First-principles data

[PBEsol] GaN: GaN with 1 C, 1 Mg and 1 H added, and 2 Ga removed, in charge state +1, structure aae839: energy from the start = -1.63 eV
[PBEsol] Si: the Si(001) surface with 1 As, 1 Si and 2 H added, structure 846a25: energy from the start = -0.23 eV